With HSE06, we obtain for RbTbS2 (space group R-3m) a computed band-gap energy of 3.34 eV.
With PBEsol, we obtain for the (001) Nb8Pd surface (space group Fmmm) (20.6 Å thick film) a computed band-gap energy of 0.00 eV.
With PBEsol, we obtain for the (110) surface of Sc4ZrRh5 (space group P4/mmm) (4.5 Å film) a computed band-gap energy of 0.00 eV.
Calculations on Sn11Si (space group C2) with r2SCAN+rVV10 yield a computed band-gap energy of 0.33 eV.
Calculations on Lu4HfN4 (space group I4/m) with r2SCAN yield a computed band-gap energy of 0.00 eV.
Calculations on AlTaNbW5 (space group Pm) with AM05 yield a computed band-gap energy of 0.00 eV.
With HSE06, we obtain for the (101) TiNb2Ru3 surface (space group P4/mmm) (11.6 Å thick film) a computed band-gap energy of 0.00 eV.
With mBEEF, we obtain for a sheet of Sn2Se3Te (space group Pm) (2 layers) a computed band-gap energy of 0.18 eV.
Calculations on the (010) Ti2Ta4Nb surface (space group P-1) (18.3 Å thick film) with HSE06 yield a computed band-gap energy of 0.00 eV.
With HSE06, we obtain for the (100) TlFeSe2 surface (space group C2/m) (15.4 Å thick film) (remark: not the ground state; doubtful) a computed band-gap energy of 0.00 eV. Experimentally, bulk TlFeSe2 (C2/m) has a band gap of 0.68 eV (electrical conductivity vs temperature).
With HSEsol+SOC, we obtain for the (100) surface of CaTi2Ir2 (space group I4/mmm) (8.4 Å film) a computed band-gap energy of 0.00 eV.
Calculations on the (10-10) surface of Ca3IrIn3Ge2 (space group P-62m) (12.6 Å film) with r2SCAN yield a computed band-gap energy of 0.00 eV.
With HSE06, we obtain for the (11-20) Ti3Ru4Zn surface (space group R-3m) (8.6 Å thick film) a computed band-gap energy of 0.00 eV.
With HSE12s, we obtain for ordered Hg0.25Zn0.75S0.25Te0.75 (space group P3m1) a computed band-gap energy of 0.55 eV.
With HSE06, we obtain for the (100) surface of SrAg2Te2 (space group I4/mmm) (8.4 Å film) a computed band-gap energy of 1.06 eV.
Calculations on Sc4C3 (space group I-43d) with DD-r2SCANH+SOC yield a computed band-gap energy of 0.88 eV.
Calculations on the (010) surface of CoCuInBi (space group Pmc21) (11.0 Å film) with r2SCAN yield a computed band-gap energy of 0.00 eV.
With PBEsol+DMFT, we obtain for NbMoO5 (space group P4/nmm) a computed band-gap energy of 0.00 eV.
With HISS, we obtain for the (11-20) InSnBr3 surface (space group R3c) (4.0 Å thick film) a computed band-gap energy of 3.87 eV.
Calculations on the (110) surface of TiV5Mn4 (space group P4/mmm) (8.1 Å film) with LDA yield a computed band-gap energy of 0.00 eV.
With HSE06, we obtain for Nb4CrSi3 (space group I4/mcm) a computed band-gap energy of 0.00 eV.
Calculations on Al2Ge2O7 (space group C2/c) with HSE06@PBE yield a computed band-gap energy of 5.60 eV.
Calculations on the (11-20) CaPtP surface (space group P63/mmc) (6.0 Å thick film) with HSE06 yield a computed band-gap energy of 0.00 eV.
Calculations on the (010) CaNi2In2 surface (space group C2/m) (9.9 Å thick film) with HSE12s yield a computed band-gap energy of 0.00 eV.